Simulation summary

When a near-interfacial C_i defect in the SiO$_2$-on-4H-SiC(11$\bar{2}$0) structure (4H-SiC, 0.7 Å in from interface 2, coordinated by 1 C and 3 Si when charged +2 and by 1 C and 3 Si when charged -2) is calculated with HISS (remark: one site in one model; shallow levels aren't counted; includes a wider rearrangement of the stack; the defect moves or rebonds away from this site; its depth differs with its charge), the stable charge state at the VBM of 4H-SiC is 2 e and the thermodynamically stable charge state with the Fermi level at the 4H-SiC CBM is -2 e.